{"formula": "CHNH adsorbed on Si-terminated ZrSi2(021) (axes c < a < b)", "xc": "rev-vdW-DF2", "shortest C-Si distance (adsorbate C, surface Si) [angstrom]": 1.89, "shortest N-Zr distance (adsorbate N, surface Zr) [angstrom]": 2.27, "C–H bond length in the adsorbate [angstrom]": 1.10, "C–N bond length in the adsorbate [angstrom]": 1.30, "N–H bond length in the adsorbate [angstrom]": 1.03}